First-principles data

When the (123) surface of Co5Al6 (Immm) is calculated with DFT-r2SCAN, the work function φ is 4.76 eV.